| Crystal | Case | Theory | Remark | Result |
|---|---|---|---|---|
| amorphous InGaZnO4 with a low mass density of 5.24 g cm⁻³ | O atom (bonded to 3 In; 3.85 Å from the defect) at interstitial H (charge +1; as a hydroxyl; nearest metals In at 2.8 Å, Zn at 2.9 Å, In at 3.0 Å, Zn at 3.0 Å and In at 3.1 Å) | r2SCAN meta-GGA | such values missed their lab check; a learned potential made the glass; includes a lasting rearrangement of the glass | ¹⁷O quadrupole coupling constant (C_Q) 6.21 MHz; electric field gradient asymmetry parameter 0.20 |
| amorphous In-Ga-Zn oxide (In:Ga:Zn = 1:1:2) | O atom (bonded to 2 In and 2 Zn; to 1 In and 2 Zn without the defect; 3.28 Å from the defect) at an O vacancy (charge +2; the missing O was bonded to 1 In, 1 Ga and 2 Zn; nearest metals Zn at 1.8 Å, In at 2.3 Å, Zn at 2.5 Å, Zn at 3.0 Å and Ga at 3.1 Å) | r2SCAN meta-GGA | such values missed their lab check; a learned potential made the glass; includes a lasting rearrangement of the glass | ¹⁷O quadrupole coupling constant (C_Q) 1.95 MHz; electric field gradient asymmetry parameter 0.77 |
| a-In–Ga–Zn–O with cation ratio In:Ga:Zn = 2:3:1 | O atom (bonded to 3 In and 1 Zn; 3.34 Å from the defect) at an O vacancy (charge +2; the missing O was bonded to 1 In and 2 Ga; nearest metals Ga at 2.2 Å, In at 2.3 Å, Ga at 2.4 Å, Ga at 3.4 Å and Zn at 3.5 Å) | LAK on r2SCAN geometries | such values missed their lab check; a learned potential made the glass | ¹⁷O quadrupole coupling constant (C_Q) 1.33 MHz |
| In-Ga-O in the amorphous phase (In:Ga at. ratio 2:1) | O atom (bonded to 1 In and 2 Ga; to 1 In and 3 Ga without the defect; 1.83 Å from the defect) at an O vacancy (charge +2; the missing O was bonded to 1 In and 2 Ga; nearest metals Ga at 2.1 Å, In at 2.4 Å, Ga at 2.6 Å, In at 3.3 Å and In at 3.3 Å) | LAK on r2SCAN geometries | such values missed their lab check; a learned potential made the glass; the sign means little, as η is near 1 | ¹⁷O quadrupole coupling constant (C_Q) -3.72 MHz |
| a-In–Ga–Zn–O with cation ratio In:Ga:Zn = 4:1:1 | O atom (bonded to 3 In and 1 Zn; to 3 In without the defect; 3.30 Å from the defect) at interstitial H (charge -1; as a hydroxyl; nearest metals Ga at 2.3 Å, In at 2.4 Å, In at 2.6 Å, Zn at 2.7 Å and In at 2.7 Å) | HSE06 on r2SCAN geometries | such values missed their lab check; a learned potential made the glass; metals trap two of the electrons, and in HSE06 such forms are almost never as stable as charge +1 | ¹⁷O quadrupole coupling constant (C_Q) -3.14 MHz |
| In-Ga-O in the amorphous phase (In:Ga at. ratio 3:1) | O atom (bonded to 3 In; to 4 In without the defect; 3.11 Å from the defect) at an O vacancy holding one H (charge -1; as H on metal; the missing O was bonded to 3 In and 1 Ga; nearest metals In at 2.1 Å, Ga at 2.2 Å, In at 2.5 Å, In at 2.7 Å and In at 3.7 Å) | r2SCAN meta-GGA | such values missed their lab check; a learned potential made the glass; it may ionize in a larger cell; metals trap two of the electrons, and in HSE06 such forms are almost never as stable as charge +1 | ¹⁷O quadrupole coupling constant (C_Q) 4.35 MHz; electric field gradient asymmetry parameter 0.78 |
| a-In–Ga–Zn–O with cation ratio In:Ga:Zn = 3:1:1 | O atom (bonded to 2 In and 2 Zn at 2.08 to 2.13 Å), defect-free, quenched sample 4 | LAK on r2SCAN geometries | such values missed their lab check; a learned potential made the glass | ¹⁷O quadrupole coupling constant (C_Q) 4.00 MHz |
| a-In–Ga–Zn–O with cation ratio In:Ga:Zn = 1:3:2 | O atom (bonded to 2 Ga and 1 Zn; 2.62 Å from the defect) at an O vacancy (charge 0; the missing O was bonded to 1 In, 1 Ga and 2 Zn; nearest metals Ga at 1.4 Å, Zn at 1.4 Å, In at 2.5 Å, Zn at 2.7 Å and Zn at 3.4 Å) | r2SCAN meta-GGA | such values missed their lab check; a learned potential made the glass | ¹⁷O quadrupole coupling constant (C_Q) 4.32 MHz; electric field gradient asymmetry parameter 0.76 |